DFT results

Ru(0001)-(1×1)-H with H in fcc sites, reaction Hf(NEtMe)4 → C12H31HfN4* + H* (by C-H scission; Hf(NEtMe)4 = tetrakis(ethylmethylamido)hafnium), cell footprint 1.01 nm² by r2SCAN+rVV10 (remark: not checked against measurements) → reaction energy from the separated reactants to the adsorbed products, with the surface annealed -0.79 eV
amorphous SiO2 with 4.1 OH per nm², reaction Mo(CO)6 → Mo(CO)5* + CO at a full inhibitor layer of octylphosphonic acid (bound by OctPO3H2 + OH* → PC8H18O3* + H2O; 4.1 per nm²), less one molecule per cell,, 1.45 nm² cell by HSE06-D3(BJ)//r2SCAN+rVV10 (remark: not checked against measurements; one patch of a glass that a learned potential made; the reference layer relaxed to a lower form; the slab has a lower form) → energy change of reaction from isolated reactants to adsorbed products 0.96 eV
a-HfO2 surface covered with fluorine at 6.7 atoms/nm², reaction HfCl4 → HfCl3* + Cl* at a full inhibitor layer of aniline (bound by aniline → aniline*; 3.3 per nm²), less one molecule per cell,, cell footprint 1.19 nm² by HSE06-D3(BJ)//r2SCAN+rVV10 (remark: not checked against measurements; in the adsorbed product the ligand only bridges to the surface; one patch of a glass that a learned potential made; the slab has a lower form) → energy change of reaction from isolated reactants to adsorbed products -2.18 eV
bare Cu(111) surface, reaction Ru(tmm)(CO)3 → Ru(tmm)(CO)2* + CO* (Ru(tmm)(CO)3 = tricarbonyl(trimethylenemethane)ruthenium) at a full inhibitor layer of imidazole (bound by imidazole → C3H3N2* + ½ H2; 6.1 per nm²), less one molecule per cell,, cell footprint 1.48 nm² by rev-vdW-DF2//r2SCAN+rVV10 (remark: not checked against measurements; a surface atom is drawn up, over an unknown barrier) → energy change of reaction from isolated reactants to adsorbed products 1.29 eV
clean (100)-oriented TiN surface, reaction Mo(CO)6 → Mo(CO)5* + CO* at a full inhibitor layer of CF3COOH (bound by CF3COOH → C2O2F3* + ½ H2; 5.6 per nm²), less one molecule per cell,, cell footprint 1.78 nm² by rev-vdW-DF2//r2SCAN+rVV10 (remark: not checked against measurements) → energy change of reaction from isolated reactants to adsorbed products 0.71 eV